* Hf3Mo2Pt (P-3m1, #164): r²SCAN field gradient Vzz (Mo) 2.08 ×10²¹ V/m², field gradient's asymmetry (Mo) 0.00, quadrupole coupling size (Mo) 1.11 MHz, highest NQR line (Mo) 0.332 MHz
* BaAsF5 (Pbcm): r²SCAN field gradient Vzz (Ba) -2.93 ×10²¹ V/m², field gradient's asymmetry (Ba) 0.30, quadrupole coupling size (Ba) 16.7 MHz, highest NQR line (Ba) 8.48 MHz, field gradient Vzz (As) -18.9 ×10²¹ V/m², field gradient's asymmetry (As) 0.10